compound	symmetry	system	functional	remark	result
lanthanum thorium sulfide La2ThS5	Pnma, #62	evaluated at temperature T = 600 K	DFT-r2SCAN	-	lattice thermal conductivity 1.3 W/m·K; phonon thermal conductivity of the isotopically pure crystal 1.3 W/m·K; lattice thermal conductivity including grain-boundary scattering (100 nm grains) 1.1 W/m·K; thermal diffusivity of the lattice 0.79 mm²/s; volumetric heat capacity at constant volume 1.67 MJ/(m³ K); heat-capacity-weighted mean anharmonic linewidth relative to frequency (%) 4.7
Al2SiO4F2	Pnma, #62	-	DFT-r2SCAN	without LO-TO splitting	highest phonon wavenumber at q = 0 (without LO–TO splitting) 1012 cm-1
Na4FeO3	Cc	at 300 K	r²SCAN+U	-	a-axis lattice thermal conductivity 1.8 W/m·K; b-axis lattice thermal conductivity 1.9 W/m·K; LTC along the c-axis 1.8 W/m·K
SrN2H4	P2_1/c, #14	-	DFT-r2SCAN	-	maximum phonon wavenumber 3463 cm-1; DOS-weighted average phonon frequency ω_av 1007 cm-1; Debye characteristic temperature from the first moment of the phonon spectrum 1931 K; maximum phonon gap 1819 cm-1; energy of zero-point lattice vibrations 187.2 meV per atom; specific isochoric heat capacity c_v at T = 298 K 0.859 J/(g K)
BaSrMgSi2O7	P21	-	DFT-r2SCAN	-	root-mean-square displacement of Ba along one axis at 0 K 0.037 Å; root-mean-square displacement of Sr along one axis at 0 K 0.041 Å; root-mean-square displacement of Mg along one axis at 0 K 0.050 Å; root-mean-square displacement of Si along one axis at 0 K 0.042 Å; root-mean-square displacement of O along one axis at 0 K 0.059 Å
antiperovskite Ca3BiN	Pm-3m	-	DFT-r2SCAN	-	mean static relative permittivity ε_s 23.8; mean polar phonon frequency 38 meV; mean phonon energy 24 meV
ZnS2O6F2	P-3, #147	-	r²SCAN+rVV10	-	Zn-projected mean phonon frequency 167 cm-1; S-projected mean phonon frequency 693 cm-1; O-projected mean phonon frequency 528 cm-1; F-projected mean phonon frequency 362 cm-1
scandium indium tin fluoride ScInSnF6	P3m1, #156	holes	r²SCAN + SOC	The holes are so heavy that they may hop rather than move in bands, which the calculation assumes	(PF/τ)_max (300 K) 9.7 ×10¹⁰ W/(m K² s); (PF/τ)_max (600 K) 12 ×10¹⁰ W/(m K² s); (PF/τ)_max (900 K) 11 ×10¹⁰ W/(m K² s)